Task: estimate the B3LYP-D4/C-PCM with 12 explicit outer waters result for Ge(C6H5O)(OH)4⁻ (aq) (trigonal bipyramidal, singlet, ligand bound by 1 phenolic O; ligand, in any protonation state: phenolate).
Answer: average bond distance between Ge and the ligand's phenolic O 1.973 Å, mean germanium–oxygen distance for coordinated OH⁻ 1.827 Å, number of hydrogen bonds donated to outer-sphere water molecules 3 and number of hydrogen bonds donated to the solute by outer-shell water molecules 7

Task: estimate the B3LYP-D4/C-PCM with 12 explicit outer waters result for Ge(C6H4O2)2(OH)(H2O)⁻ (aq) (octahedral, singlet, ligand bound by 4 phenolic O; ligand, in any protonation state: catecholate).
Answer: average bond distance between Ge and the ligand's phenolic O 1.910 Å, mean germanium–oxygen distance for coordinated OH⁻ 1.851 Å, average Ge–OH₂ bond length 2.012 Å, number of hydrogen bonds donated to outer-sphere water molecules 3 and number of hydrogen bonds donated to the solute by outer-shell water molecules 6